Simulation summary

bare Co(0001), ordered monolayer of the thiol C12H10S (R-SH → RS* + ½ H2, R = biphenyl-4-yl), 3.17 molecules per nm², 1 per cell
functional: optB88-vdW on rev-vdW-DF2 geometries
remark: not checked against measurements
SAM formation energy per molecule vs the unfunctionalized surface and gas-phase precursor (negative if exothermic): -2.59 eV

bare Ga2O3(010) in its β phase, ordered monolayer of the phosphonic acid C6H7O3P (R-PO(OH)2 → RPO3H* + H*, R = phenyl, H* on a surface anion), 4.37 × 10¹⁴ molecules/cm², 3 per cell
functional: rev-vdW-DF2
remark: not checked against measurements; the uncoated surface has a lower, rebuilt form; protons moved, so the layer isn't quite the equation's product
SAM formation energy per molecule vs the unfunctionalized surface and gas-phase precursor (negative if exothermic): -3.42 eV
monolayer formation energy per unit area from the uncoated surface and the gas (negative if favourable): -14.9 eV/nm²

bare RuAl(110) surface, ordered monolayer of the alcohol C10H5F17O (R-OH → RO* + ½ H2, R = 1H,1H,2H,2H-perfluorodecyl), 2.66 × 10¹⁴ molecules/cm², 1 per cell
functional: rev-vdW-DF2
remark: not checked against measurements; r2SCAN+rVV10's magnetism here may be an artefact
SAM formation energy per molecule vs the unfunctionalized surface and gas-phase precursor (negative if exothermic): -1.67 eV
monolayer formation energy per unit area from the uncoated surface and the gas (negative if favourable): -4.5 eV/nm²
bare-surface work function Φ0: 4.94 eV

bare Rh(111) surface, ordered monolayer of the alcohol C12H26O (R-OH → RO* + ½ H2, R = dodecyl), 4.6 × 10¹⁴ molecules/cm², 2 per cell
functional: rev-vdW-DF2
remark: not checked against measurements
SAM formation energy per molecule vs the unfunctionalized surface and gas-phase precursor (negative if exothermic): -1.25 eV
monolayer formation energy per unit area from the uncoated surface and the gas (negative if favourable): -5.7 eV/nm²
bare-surface work function Φ0: 5.46 eV

bare GaN(10-10) surface, ordered monolayer of the alcohol C18H38O (R-OH → RO* + H*, R = octadecyl, H* on a surface anion), 4.06 × 10¹⁴ molecules/cm², 2 per cell
functional: BEEF-vdW on rev-vdW-DF2 geometries
remark: not checked against measurements
SAM formation energy per molecule vs the unfunctionalized surface and gas-phase precursor (negative if exothermic): -3.40 eV

bare tetragonal W2N(001), of the β-Mo2N type, ordered monolayer of the carboxylic acid C9H18O2 (R-COOH → RCOO* + ½ H2, R = octyl), 3.64 molecules per nm², 2 per cell
functional: optB88-vdW on rev-vdW-DF2 geometries
remark: not checked against measurements; the uncoated surface has a lower, rebuilt form
SAM formation energy per molecule vs the unfunctionalized surface and gas-phase precursor (negative if exothermic): -3.63 eV

bare m-HfO2(001) surface, ordered monolayer of the thiol C7H8S (R-SH → RS* + H*, R = benzyl, H* on a surface anion), 2.53 × 10¹⁴ molecules/cm², 2 per cell
functional: rev-vdW-DF2
remark: not checked against measurements; the surface may rebuild to a lower form; includes a rearrangement of the surface
SAM formation energy per molecule vs the unfunctionalized surface and gas-phase precursor (negative if exothermic): -1.99 eV
monolayer formation energy per unit area from the uncoated surface and the gas (negative if favourable): -5.0 eV/nm²

bare RuO2(110) surface, ordered monolayer of the sulfonic acid C8H18O3S (R-SO3H → RSO3* + H*, R = octyl, H* on a surface anion), 5.1 × 10¹⁴ molecules/cm², 2 per cell
functional: r²SCAN+rVV10 on rev-vdW-DF2 geometries
remark: not checked against measurements; r2SCAN+rVV10's magnetism here may be an artefact; not every molecule is bonded to the surface; protons moved, so the layer isn't quite the equation's product; without spin, though the layer may be magnetic
SAM formation energy per molecule vs the unfunctionalized surface and gas-phase precursor (negative if exothermic): -2.76 eV

bare Au(111) surface, ordered monolayer of the carboxylic acid C11H5F17O2 (R-COOH → RCOO* + ½ H2, R = 1H,1H,2H,2H-perfluorodecyl), 3.43 × 10¹⁴ molecules/cm², 1 per cell
functional: rev-vdW-DF2
remark: not checked against measurements; without the herringbone reconstruction
SAM formation energy per molecule vs the unfunctionalized surface and gas-phase precursor (negative if exothermic): -0.40 eV
monolayer formation energy per unit area from the uncoated surface and the gas (negative if favourable): -1.4 eV/nm²
bare-surface work function Φ0: 5.47 eV

clean hexagonal La2O3(0001) slab, ordered monolayer of the sulfonic acid C18H38O3S (R-SO3H → RSO3* + H*, R = octadecyl, H* on a surface anion), 4.99 × 10¹⁴ molecules/cm², 2 per cell
functional: r²SCAN+rVV10 on rev-vdW-DF2 geometries
remark: not checked against measurements; includes a rearrangement of the surface
SAM formation energy per molecule vs the unfunctionalized surface and gas-phase precursor (negative if exothermic): -3.43 eV

bare Ni(111), ordered monolayer of the alkyne C14H26 (R-C≡CH → RCC* + ½ H2, R = dodecyl), 4.81 molecules per nm², 1 per cell
functional: BEEF-vdW on rev-vdW-DF2 geometries
remark: not checked against measurements
SAM formation energy per molecule vs the unfunctionalized surface and gas-phase precursor (negative if exothermic): -1.87 eV
bare-surface work function Φ0: 5.28 eV

pristine α-Al2O3(1-102), ordered monolayer of the carboxylic acid C7H6O2 (R-COOH → RCOO* + H*, R = phenyl, H* on a surface anion), 4.11 × 10¹⁴ molecules/cm², 2 per cell
functional: r²SCAN+rVV10 on rev-vdW-DF2 geometries
remark: not checked against measurements
SAM formation energy per molecule vs the unfunctionalized surface and gas-phase precursor (negative if exothermic): -3.57 eV

bare MgO(100), ordered monolayer of the phosphonic acid C10H6F17O3P (R-PO(OH)2 → RPO3H* + H*, R = 1H,1H,2H,2H-perfluorodecyl, H* on a surface anion), 3.25 molecules per nm², 2 per cell
functional: BEEF-vdW on rev-vdW-DF2 geometries
remark: not checked against measurements
SAM formation energy per molecule vs the unfunctionalized surface and gas-phase precursor (negative if exothermic): -2.81 eV

bare θ-TaN(0001), Ta termination, ordered monolayer of the carboxylic acid C11H5F17O2 (R-COOH → RCOO* + ½ H2, R = 1H,1H,2H,2H-perfluorodecyl), 2.69 × 10¹⁴ molecules/cm², 1 per cell
functional: optB88-vdW on rev-vdW-DF2 geometries
remark: not checked against measurements; the uncoated surface has a lower, rebuilt form; a carboxylate has bent over, and binds through its carbon too
SAM formation energy per molecule vs the unfunctionalized surface and gas-phase precursor (negative if exothermic): -4.54 eV

bare Al(111) surface, ordered monolayer of the phosphonic acid C12H27O3P (R-PO(OH)2 → RPO3H* + ½ H2, R = dodecyl), 4.84 × 10¹⁴ molecules/cm², 1 per cell
functional: r²SCAN+rVV10 on rev-vdW-DF2 geometries
remark: not checked against measurements; a thicker slab binds a little more weakly
SAM formation energy per molecule vs the unfunctionalized surface and gas-phase precursor (negative if exothermic): -3.42 eV

bare Cu(110) surface, ordered monolayer of the thiol C12H26S (R-SH → RS* + ½ H2, R = dodecyl), 3.72 × 10¹⁴ molecules/cm², 1 per cell
functional: r²SCAN+rVV10 on rev-vdW-DF2 geometries
remark: not checked against measurements; without the metal adatoms that real thiolates bind; a thicker slab binds a little more weakly
SAM formation energy per molecule vs the unfunctionalized surface and gas-phase precursor (negative if exothermic): -2.58 eV

rutile TiO2, clean (110) surface, ordered monolayer of the sulfonic acid C4H10O3S (R-SO3H → RSO3* + H*, R = butyl, H* on a surface anion), 3.49 × 10¹⁴ molecules/cm², 2 per cell
functional: optB88-vdW on rev-vdW-DF2 geometries
remark: not checked against measurements; sensitive to the slab's thickness
SAM formation energy per molecule vs the unfunctionalized surface and gas-phase precursor (negative if exothermic): -2.42 eV

bare Pt(111) surface, ordered monolayer of the alkyne C14H26 (R-C≡CH → RCC* + ½ H2, R = dodecyl), 4.28 × 10¹⁴ molecules/cm², 2 per cell
functional: r²SCAN+rVV10 on rev-vdW-DF2 geometries
remark: not checked against measurements
SAM formation energy per molecule vs the unfunctionalized surface and gas-phase precursor (negative if exothermic): -2.47 eV
bare-surface work function Φ0: 5.84 eV

rutile SnO2, clean (110) surface, ordered monolayer of the thiol C6H5F9S (R-SH → RS* + H*, R = 1H,1H,2H,2H-perfluorohexyl, H* on a surface anion), 2.33 × 10¹⁴ molecules/cm², 1 per cell
functional: optB88-vdW on rev-vdW-DF2 geometries
remark: not checked against measurements; sensitive to the slab's thickness
SAM formation energy per molecule vs the unfunctionalized surface and gas-phase precursor (negative if exothermic): -2.62 eV

bare Nb(110), ordered monolayer of the thiol C10H5F17S (R-SH → RS* + ½ H2, R = 1H,1H,2H,2H-perfluorodecyl), 3.26 molecules per nm², 1 per cell
functional: rev-vdW-DF2
remark: not checked against measurements
SAM formation energy per molecule vs the unfunctionalized surface and gas-phase precursor (negative if exothermic): -3.36 eV
monolayer formation energy per unit area from the uncoated surface and the gas (negative if favourable): -11.0 eV/nm²
bare-surface work function Φ0: 4.68 eV

bare AlN(10-10) surface, ordered monolayer of the phosphonic acid C12H27O3P (R-PO(OH)2 → RPO3H* + H*, R = dodecyl, H* on a surface anion), 2.59 × 10¹⁴ molecules/cm², 2 per cell
functional: rev-vdW-DF2
remark: not checked against measurements; protons moved, so the layer isn't quite the equation's product
SAM formation energy per molecule vs the unfunctionalized surface and gas-phase precursor (negative if exothermic): -7.29 eV
monolayer formation energy per unit area from the uncoated surface and the gas (negative if favourable): -18.9 eV/nm²

bare Ag(111) surface, ordered monolayer of the amine C18H39N (R-NH2 → RNH2*, R = octadecyl), 5.56 × 10¹⁴ molecules/cm², 2 per cell
functional: r²SCAN+rVV10 on rev-vdW-DF2 geometries
remark: not checked against measurements; not every molecule is bonded to the surface
SAM formation energy per molecule vs the unfunctionalized surface and gas-phase precursor (negative if exothermic): -2.08 eV

bare Ti(0001) surface, ordered monolayer of the amine C4H11N (R-NH2 → RNH2*, R = butyl), 3.85 × 10¹⁴ molecules/cm², 2 per cell
functional: optB88-vdW on rev-vdW-DF2 geometries
remark: not checked against measurements; r2SCAN+rVV10's magnetism here may be an artefact; without spin, though the layer may be magnetic
SAM formation energy per molecule vs the unfunctionalized surface and gas-phase precursor (negative if exothermic): -1.53 eV

adsorbate-free wurtzite-structure ZnO(10-10), ordered monolayer of the carboxylic acid C12H25NO2 (R-COOH → RCOO* + H*, R = 11-aminoundecyl, H* on a surface anion), 2.98 × 10¹⁴ molecules/cm², 1 per cell
functional: BEEF-vdW on rev-vdW-DF2 geometries
remark: not checked against measurements
SAM formation energy per molecule vs the unfunctionalized surface and gas-phase precursor (negative if exothermic): -2.90 eV